the reaction AlF* + H* → Al* + HF* on Pt(111) was studied in RPBE//rev-vdW-DF2 (remark: no saddle, and the path may rise further; the top lies below the separated reactants or products), where its barrier along the proposed path, relative to the separately adsorbed reactants equals 2.20 eV.
Within RPBE//rev-vdW-DF2, the reaction Me-amd* + HI* → HMe-amd* + I* on Cu(111) (HMe-amd: N,N'-dimethylacetamidine, Me-amd: N,N'-dimethylacetamidinate) (remark: no saddle, as the path falls straight to the products) is found to have a barrier along the proposed path, relative to the separately adsorbed reactants of 0.15 eV.
the reaction RhCl(PF3)2* + Al* → Rh(PF3)2* + AlCl* on Rh(111) precovered with 11.4 Al per nm² (1.57 nm² cell) was studied in r2SCAN+rVV10//rev-vdW-DF2 (remark: the same calculation in rev-vdW-DF2 missed its lab check on clean surfaces' barriers; the surface itself rearranges; the layer rearranges into a lower form than its reference; an adsorbed state may be short-lived; it may split as it lands; the layer has a lower arrangement that the search missed; the layer rearranges into a higher form than its reference, and a lower one may exist; the search may have missed a lower arrangement of the layer; no saddle, as the path falls straight to the products; the slab's lower magnetic state isn't used), where its barrier along the proposed path, relative to the separately adsorbed reactants equals 0.21 eV.
Si3H8* + Br* → SiH3SiH2SiH2* + HBr* on ScSi(010) (axes c < a < b) with mixed Sc/Si termination was studied in RPBE//rev-vdW-DF2 (remark: no saddle, and the path may rise further), where its barrier along the proposed path, relative to the separately adsorbed reactants equals 2.94 eV.